According to RPBE//r2SCAN+rVV10, the reaction HCl(g) → Cl(surface) + 1/2 H2(g) on Ir(111), with a quarter layer of O in fcc hollows (2×2), after adsorbing 3.9 Cl per nm² (surface unit cell of 1.02 nm²) (remark: r2SCAN+rVV10 missed its lab check) has a coverage-averaged reaction energy, 0 → this coverage of -0.13 eV.